Computed values

Within r2SCAN, Ba3Ag2In4 in C2/m is found to have a shear modulus of 17.8 GPa, a modulus of elasticity of 45.0 GPa, a ν of 0.26, a D_calc of 6.30 g/cm^3, an inverse volume compressibility of 29.6 GPa and a universal anisotropy index A^U of 0.58.
Within r2SCAN, La2ScAlO6 in P21/c is found to have a shear modulus of 97.0 GPa, a modulus of elasticity of 246 GPa, a ν of 0.27, a D_calc of 6.12 g/cm^3, an inverse volume compressibility of 177 GPa and a universal anisotropy index A^U of 0.08.
Ti4AsN2S in P-6m2 was studied in r2SCAN, where its shear modulus equals 129 GPa, its modulus of elasticity equals 316 GPa, its ν equals 0.23, its D_calc equals 5.43 g/cm^3, its inverse volume compressibility equals 192 GPa and its universal anisotropy index A^U equals 0.09.
Co3Ni5 in P2/m was studied in r2SCAN, where its shear modulus equals 102 GPa, its modulus of elasticity equals 265 GPa, its ν equals 0.30, its D_calc equals 9.22 g/cm^3, its inverse volume compressibility equals 220 GPa and its universal anisotropy index A^U equals 1.7.
Within r2SCAN, ScTi3Co4 in P4/mmm is found to have a shear modulus of 84.5 GPa, a modulus of elasticity of 212 GPa, a ν of 0.26, a D_calc of 6.35 g/cm^3, an inverse volume compressibility of 145 GPa and a universal anisotropy index A^U of 0.00.
NaCaB5O6(OH)6·5H2O in P-1 was studied in r2SCAN+rVV10, where its shear modulus equals 19.7 GPa, its modulus of elasticity equals 51.4 GPa, its ν equals 0.31, its D_calc equals 2.05 g/cm^3, its inverse volume compressibility equals 43.0 GPa and its universal anisotropy index A^U equals 1.0. In the lab, NaCaB5O6(OH)6·5H2O (P-1) shows a density of 1.95 g/cm³ (ulexite, triclinic).
Mg6AlBi in Amm2 was studied in r2SCAN, where its shear modulus equals 15.8 GPa, its modulus of elasticity equals 42.2 GPa, its ν equals 0.34, its D_calc equals 3.50 g/cm^3, its inverse volume compressibility equals 43.8 GPa and its universal anisotropy index A^U equals 0.42.
Within r2SCAN, Y2Ru2Ir3B4 in Fmmm is found to have a shear modulus of 107 GPa, a modulus of elasticity of 276 GPa, a ν of 0.29, a D_calc of 11 g/cm^3, an inverse volume compressibility of 220 GPa and a universal anisotropy index A^U of 0.13.